Simulation summary

NiCoMnMo4B7N7SeS7Cl6 [P-3] was studied in r²SCAN+rVV10, where its formation energy equals -1.19 eV per atom.

hexagonal CoFeGaIn2O7 [P63mc, No. 186] was studied in r²SCAN+U, where its formation energy equals -1.82 eV per atom.